Computed values

Task: estimate the PBEsol result for an atomically thin sheet of Ge4P2BrCl (+1.5% in-plane uniaxial strain perpendicular to the shortest lattice vector).
Answer: transverse strain in the plane -0.214 %